formula & symmetry & functional & main component V_zz of the EFG tensor at V [×10²¹ V/m²] & electric field gradient asymmetry η at the vanadium nucleus & absolute value of eQV_zz/h at the vanadium nucleus [MHz] & highest-frequency V NQR line [MHz] & main component V_zz of the EFG tensor at P [×10²¹ V/m²] & electric field gradient asymmetry η at the phosphorus nucleus \\
\hline
epsilon-vanadyl phosphate & Cc & DFT-r2SCAN & 1.83 & 0.86 & 2.30 & 0.454 & -1.24 & 0.87 \\